monoclinic indium gallium zinc oxide (space group P2/m), vacancy-H pair (v$_{Zn}$–H$_{i}$), Ga and Zn ordered in rows, charge -1, atom: O with 2 Ga at 1.85 Å and 1 Zn at 2.17 Å, 2.0 Å from the defect / r2SCAN ΔSCF (remark: such values missed their lab check) / ΔE$_{B}$(O 1s) relative to the same site in the perfect lattice -1.01 eV / O 1s BE shift referenced to the mean over O sites in the pristine host -0.74 eV / O 1s initial-state CLS vs. the equivalent site in defect-free bulk -1.03 eV / final-state term of the O 1s CLS (referenced to the equivalent site in the defect-free bulk) 0.02 eV
hydroxylated α-cristobalite SiO$_{2}$(101) (single silanols, 4.9 OH/nm²), O atom (in C4H10AlO4; bonded to O and C; accepting an H bond from O) of the adsorbed product of the step O-AlMe(OiPr)* + O3 → O-Al(OiPr)(CH2-OOOH)* (earlier: AlMe2(OiPr) monomer binds at O-H and loses Me as CH4), areal coverage of 0.61 per square nanometer / HSE06 ΔSCF on r2SCAN+rVV10 geometries (remark: not checked against measurements; the product may have lower forms) / O 1s CLS vs. O-bonded O in gas-phase O$_{3}$ -1.70 eV
pristine GaAs(110), O atom (bonded to Mo, and to Ga of the surface; one of 2 alike) of intact adsorbed MoO2Cl2, areal coverage of 0.74 per square nanometer / r2SCAN ΔSCF on r2SCAN+rVV10 geometries (remark: not checked against measurements; less sure, as electrons probably drifted into a level that the hole pulls down) / O 1s core-level shift with respect to Mo-bound O in gaseous MoO$_{2}$Cl$_{2}$ -2.36 eV / O 1s BE shift due to final-state effects, referenced to O bound to Mo in MoO$_{2}$Cl$_{2}$ vapor -2.61 eV
Al$_{2}$O$_{3}$ on arsenic-terminated (001) In$_{0.5}$Ga$_{0.5}$As, added O atom (bonded to 1 H at 0.97 Å, 1 Ga at 1.93 Å and 1 In at 2.45 Å; 2.9 Å into the In0.5Ga0.5As from the interface) at O on As's site with added H (charge +2; 3.0 Å into the In0.5Ga0.5As from the interface) in a stack / r2SCAN ΔSCF on HSE06 geometries (remark: atoms' shifts narrowly missed their lab check; one small model of the interface; the alloy is an ordered stand-in; includes this model's interface dipole) / core-level shift (CLS) of O 1s from its mean binding energy inside the pristine (defect-free) amorphous Al$_{2}$O$_{3}$ -0.49 eV
amorphous In-Ga-Zn-O (In:Ga:Zn = 1:3:2), O atom (of a hydroxyl; neighbours Ga at 1.88 Å (which has 4 O), In at 2.14 Å (5 O); H at 1.007 Å; 1.01 Å from the defect) at interstitial H (charge +1; as a hydroxyl; nearest metals Ga at 2.4 Å, In at 2.7 Å, In at 2.7 Å, Ga at 3.0 Å and Zn at 3.3 Å) / LAK ΔSCF on r2SCAN geometries (remark: a learned potential made the glass; without the cell's charged background, about 0.2 eV higher per unit of positive charge) / O 1s core-level binding energy shift relative to the O average in the defect-free film 1.34 eV
amorphous In2O3, O atom (neighbours In at 2.16 Å (which has 5 O), In at 2.16 Å (5 O), In at 2.23 Å (5 O), In at 2.28 Å (5 O); 2.29 Å from the defect) at an O vacancy (charge +2; the missing O was bonded to 4 In; nearest metals In at 2.2 Å, In at 2.4 Å, In at 2.4 Å, In at 2.7 Å and In at 4.0 Å) / r2SCAN ΔSCF (remark: not checked against measurements; a learned potential made the glass; without the cell's charged background, about 0.2 eV higher per unit of positive charge) / O 1s core-level binding energy shift relative to the O average in the defect-free film 0.60 eV
amorphous In-Ga-Zn-O (In:Ga:Zn = 2:1:1), O atom (neighbours In at 2.01 Å (which has 5 O), In at 2.12 Å (4 O), In at 2.15 Å (6 O); 3.02 Å from the defect) at an O vacancy (charge 0; the missing O was bonded to 3 In and 1 Ga; nearest metals In at 1.8 Å, Ga at 1.9 Å, In at 2.6 Å, In at 3.4 Å and In at 3.6 Å) / HSE06 ΔSCF on r2SCAN geometries (remark: not checked against measurements; a learned potential made the glass) / O 1s core-level binding energy shift relative to the O average in the defect-free film -0.65 eV
HfO2/SiO2 on Si(001), mean line of the regular O atoms inside the amorphous SiO2 on the channel's lower face in a stack / PBEsol ΔSCF on HSE06 geometries (remark: one small model of the interface; includes this model's interface dipole) / O 1s core-level shift relative to the mean binding energy inside the amorphous SiO$_{2}$ on the channel's top face 0.03 eV
a-HfO$_{2}$ functionalized with OH at 6.7 groups/nm², O atom (in C5HF6O2; bonded to C; accepting an H bond from O) of reacted hexafluoroacetylacetone (enol) (split into C5HF6O2 (on Hf) and H (on O)), areal coverage of 0.84 per square nanometer / PBEsol ΔSCF on r2SCAN+rVV10 geometries (remark: not checked against measurements; one small patch, and a learned potential made the glass; other products may be lower) / core-level O 1s binding-energy shift (relative to O bonded to C in gaseous Hhfac) -2.58 eV
amorphous HfO$_{2}$ on an amorphous InGa$_{3}$Zn$_{2}$O$_{8}$ substrate, O atom (bonded to 1 N at 1.49 Å, 1 Ga at 1.91 Å and 1 Zn at 2.19 Å; bonded to the added N; 6.0 Å into the amorphous InGa3Zn2O8 from the interface) at an O vacancy with added N (charge +1; 6.7 Å into the amorphous InGa3Zn2O8 from the interface) in a stack / PBEsol ΔSCF on HSE06 geometries (remark: atoms' shifts narrowly missed their lab check; one small model of the interface; includes a wider rearrangement of the stack) / ΔBE (O 1s, same atom, with defect minus without) 1.98 eV / initial-state term of ΔE$_{B}$(O 1s) relative to the same atom in the defect-free model 2.11 eV / O 1s chemical shift due to final-state effects, relative to the same atom in the defect-free system -0.13 eV
monoclinic HfO2(001) on amorphous SiO2, O atom (bonded to 2 Si at 1.63 to 1.64 Å with an angle of 142°; 5.1 Å into the amorphous SiO2 from the interface) in a stack / PBEsol ΔSCF on HSE06 geometries (remark: atoms' shifts narrowly missed their lab check; one small model of the interface; includes this model's interface dipole) / O 1s photoemission peak shift on the binding-energy scale, measured from the mean position inside the monoclinic-phase HfO$_{2}$ 1.98 eV / initial-state part of the O 1s shift (relative to the mean line inside the monoclinic HfO2) 0.35 eV / final-state (screening) part of the O 1s shift (relative to the mean line inside the monoclinic HfO2) 1.63 eV
(0001)-oriented α-Al$_{2}$O$_{3}$ with its surface hydroxylated to 15.3 bridging OH per nm², O atom (in AlClHO; bonded to H and Al; accepting an H bond from O) of the adsorbed product of the step O-AlCl2* + H2O → O-AlCl(OH)* + HCl (earlier: AlCl3 monomer binds at O-H and loses Cl as HCl), areal coverage of 0.73 per square nanometer / PBEsol ΔSCF on r2SCAN+rVV10 geometries (remark: not checked against measurements; the product may have lower forms) / XPS chemical shift of O 1s vs. O bonded to 2 H in H$_{2}$O(g) -4.58 eV